{"formula": "TlIF", "sg": "C2/m", "xc": "r2SCAN, of the electrons alone", "birefringence magnitude": 0.484, "refractive index": 2.090}
{"formula": "NaMoO3F", "sg": "Pnma", "xc": "HSE06, of the electrons alone, at long wavelengths", "birefringence magnitude": 0.262, "refractive index": 1.718}
{"formula": "Be2Os(CN)6", "sg": "P1", "xc": "r2SCAN, of the electrons alone, at long wavelengths", "birefringence magnitude": 0.243, "refractive index": 1.894}
{"formula": "Ga2S3", "sg": "Cmc21", "xc": "r2SCAN, of the electrons alone", "birefringence magnitude": 0.078, "refractive index": 2.370, "expt.": "Ga2S3 (β, monoclinic, Cc): size of the birefringence = 0.0239 (single crystal)"}